Computed values

When the reaction C8H18O3P* → C8H18O2P* + O* at a full inhibitor layer of octylphosphonic acid (bound by OctPO3H2 → PC8H18O3* + ½ H2; 5.4 per nm²) on bare W(110) (1.48 nm² cell) is calculated with optB88-vdW//r2SCAN+rVV10 (remark: r2SCAN+rVV10 missed its lab check on layers' densities and losses; the products may lie far above their lowest places), the reaction energy to the adsorbed products is -0.18 eV.
When tris(cyclopentadienyl)lanthanum adsorbed on a full inhibitor layer of aniline (bound by aniline + OH* → C6H6N* + H2O; 4.2 per nm²), less one molecule per cell, on OH-terminated amorphous HfO<sub>2</sub> (6.7 OH nm⁻²) (lateral cell area 1.19 nm², under 10 Pa of gas) is calculated with transition-state theory on optB88-vdW//r2SCAN+rVV10 (remark: not checked against measurements; one patch of a glass that a learned potential made; with estimated vibrations), the log10 of the equilibrium fractional coverage by the intact molecule at 250 °C, ignoring reactions is -3.2.